First-principles data

| Compound | Space group | Functional | Result |
|---|---|---|---|
| MnRhPtAl | I-4m2 | DFT (r2SCAN) | nearest-neighbour Mn–Pt distance 2.64 angstrom; nearest-neighbour Mn–Rh distance 2.64 angstrom; nearest-neighbour Rh–Al distance 2.64 angstrom |
| BaZnF4 | I4/mcm | DFT (r2SCAN) | average atomic basin volume of barium from Bader analysis 23.4 Å^3; average atomic basin volume of zinc from Bader analysis 11.2 Å^3; average atomic basin volume of fluorine from Bader analysis 15.7 Å^3 |
| Ba3Y(BO3)3 | R-3 | DFT (r2SCAN) | Vzz(Ba) -7.60 ×10²¹ V/m²; electric field gradient asymmetry η at the barium nucleus 0.58; modulus of the barium nuclear quadrupole coupling e²Qq/h 43.4 MHz; max. NQR freq. (Ba) 22.9 MHz; Vzz(B) 2.65 ×10²¹ V/m²; electric field gradient asymmetry η at the boron nucleus 0.15 |
| LiCe2I6 | P-1 | r2SCAN+rVV10 | total magnetic moment per atom 0.33 μB/atom |
| SrRh2Sb2 | P4/nmm | DFT (r2SCAN) | ρλ product along the least favorable axis 59.2 ×10⁻¹⁶ Ω m² |
| tetragonal spinel CdMn2O4 | - | r2SCAN+U | average Bader charge of Cd 1.29 e; average Bader charge of Mn 1.81 e; average Bader charge of O -1.23 e |
| Sn5(PO4)6 | R-3 | DFT (r2SCAN) | second-order elastic constant C11 116 GPa; second-order elastic constant C12 16.8 GPa; second-order elastic constant C13 59.3 GPa; second-order elastic constant C33 175 GPa; second-order elastic constant C44 60.5 GPa; second-order elastic constant C14 -10.0 GPa |
| Ni8Pt2Sb | C2/m | DFT (r2SCAN) | average atomic basin volume of nickel from Bader analysis 10.7 Å^3; average atomic basin volume of platinum from Bader analysis 16.4 Å^3; average atomic basin volume of antimony from Bader analysis 16.1 Å^3 |